First-principles data

unsupported (010) nanosheet comprising 2 cationic layers of orthorhombic Pca21-HfO2, polar c axis, coverage of 2 H2O per 26 Å² on each face
functional: HSE06 on r2SCAN+rVV10 geometries
remark: not checked against measurements
energy measured from the monoclinic (P21/c) bulk and a reservoir of free H2O at 0 K: 50.2 meV per cation
total energy of the corresponding bulk phase relative to the bulk m-phase (P21/c): 72.4 meV per cation

a free-standing (100) film of 8 cation layers cut from tetragonal (P42/nmc) ZrO2, indexed on a 3.6 × 3.6 × 5.2 Å cell, with 2 H2O taken up on each face per 37 Å² cell
functional: one-shot HSE06 on r2SCAN+rVV10 orbitals and geometries
remark: not checked against measurements
energy measured from the monoclinic (P21/c) bulk and a reservoir of free H2O at 0 K: 148.3 meV per cation
total energy of the corresponding bulk phase relative to the bulk m-phase (P21/c): 96.6 meV per cation

substrate-free Hf0.5Zr0.5O2 film 8 cation layers thick, cut parallel to the (111) plane of the monoclinic P21/c crystal, Hf/Zr in alternate layers, double-sided adsorption, 4 H2O per side, cell area 49 Å²
functional: r2SCAN+rVV10
remark: not checked against measurements
energy measured from the monoclinic (P21/c) bulk and a reservoir of free H2O at 0 K: -30.7 meV per cation